Simulation summary

MACE-MPA-0 (machine-learned potential) predicts that triclinic ScAl₅As₅Se (P1, triclinic) has a bulk modulus of 79 GPa. EAM (force field) gives Ti6Mo2Al3Co (Cmmm) a bulk modulus of 100 GPa. PET-OMat-S (machine-learned potential) predicts that tetragonal CsKCa₂Bi₂ (P4mm, tetragonal) has a bulk modulus of 15 GPa. SevenNet-0 (machine-learned potential) gives rhombohedral Sn₄SO₇ (R3, rhombohedral) a bulk modulus of 150 GPa. MACE-MPA-0 (machine-learned potential) gives tetragonal Cs₂MgI₄ (I4/mmm, tetragonal) a bulk modulus of 14 GPa. N12 predicts that AuPO4 (C2/c) (remark: doubtful: it relaxed to a cell whose proportions differ from the given one's by over 8%) has a bulk modulus of 28 GPa. SevenNet-0 (machine-learned potential) predicts that Sc6Ga2O (Fm-3m) has a bulk modulus of 114 GPa. MACE-MPA-0 (machine-learned potential) gives trigonal Tl₆AsPO₈ (P3, trigonal) a bulk modulus of 8 GPa. SevenNet-l3i5 (machine-learned potential) gives orthorhombic Ca₂IrPtSn₄ (Amm2, orthorhombic) a bulk modulus of 67 GPa. MACE-MPA-0 (machine-learned potential) predicts that chalcopyrite cadmium tin arsenide (I4̄2d, tetragonal) has a bulk modulus of 47 GPa. MACE-MPA-0 (machine-learned potential) gives Ca5Ga (P4/mmm) a bulk modulus of 20 GPa. PET-OMAD-S (machine-learned potential) predicts that tetragonal LaZr₂Ir₂ (I4/mmm, tetragonal) has a bulk modulus of 131 GPa. PET-OMAD-S+D3(BJ) (machine-learned potential) gives trigonal HgAs₂ (P3̄m1, trigonal) a bulk modulus of 49 GPa. MACE-MPA-0+D3(BJ) (machine-learned potential) gives monoclinic Cu₄Sb₄SeS₃Te₄ (Pm, monoclinic) a bulk modulus of 42 GPa. GGA-PBEsol predicts that hexagonal Sc₃ZnAl₃Si₂ (P6̄2m, hexagonal) has a bulk modulus of 100 GPa. Stillinger-Weber (force field) predicts that HgZn3S3Te (P3m1) has a bulk modulus of 96 GPa.